Y2O2(SO4) (C2/c), at 600 K by DFT-r2SCAN -> 3rd-order/2nd-order force ratio in percent for thermal displacements with classical statistics 18, percent 4-phonon contribution to τ⁻¹ of heat-carrying phonons 18, percent of lattice heat conduction due to interband phonon tunneling 22
F4 K1 Sb1 (Pmmn) by DFT-r2SCAN -> εs 9
SrGd2O4 (strontium gadolinium oxide) (Pnma) by DFT-r2SCAN -> axial thermal expansivity (1/a)(da/dT) at 300 K 18.3 ppm/K, αb (300 K) 8.2 ppm/K, axial thermal expansivity αc at 300 K 7.9 ppm/K
YMoN3 (yttrium molybdenum nitride) (P21/m), at T = 600 K by DFT-r2SCAN -> wavenumber below which modes carry 50% of the heat in a polycrystal with 100 nm grains 94 cm^-1, wavenumber below which modes carry 90% of the heat in a polycrystal with 100 nm grains 244 cm^-1
Sr2SnIrO6 (strontium tin iridium oxide) (P21/c) by r2SCAN and HSE06 -> wavenumber of the most intense infrared band 601 cm^-1, band strength A of the most intense IR absorption 1754 km/mol, total IR intensity 8854 km/mol, highest longitudinal-optic (LO) polar mode frequency 739 cm^-1
Ge1 In1 S3 (P-31m), at T = 600 K by r2SCAN+rVV10 -> a-axis lattice thermal conductivity 3.4 W/m-K, b-axis lattice thermal conductivity 3.4 W/m-K, κL,c 0.92 W/m-K
zinc tin diarsenide (ZnSnAs2) (P-4m2), free holes by r2SCAN + SOC (remark: The undoped crystal's own electrons and holes change the coefficient by 10 μV/K or more up to 10¹⁸ per cm³ at 300 K, up to 10¹⁹ at 600 K and up to 10²⁰ at 900 K, and the second set's often at heavier doping and lower temperature too. Those values, of which some even have their sign reversed, hang on the gap, and on giving electrons and holes the same relaxation time. r2SCAN usually makes a gap too narrow. HSE06 gives these bands a gap of 0.42 eV) -> absolute Seebeck coefficient S(T = 300 K) at doping level N = 1e+18 cm⁻³ 280 μV/K, absolute Seebeck coefficient S(T = 300 K) at doping level N = 1e+19 cm⁻³ 213 μV/K, absolute Seebeck coefficient S(T = 300 K) at doping level N = 1e+20 cm⁻³ 98 μV/K, absolute Seebeck coefficient S(T = 300 K) at doping level N = 1e+21 cm⁻³ 38 μV/K
InAlSb2 (indium aluminum antimonide) (P-4m2) by HSE06 + SOC -> intrinsic Saa(600 K) -441 μV/K, intrinsic Saa(900 K) -304 μV/K, undoped thermopower at 600 K with ∇T along c -457 μV/K, undoped thermopower at 900 K with ∇T along c -289 μV/K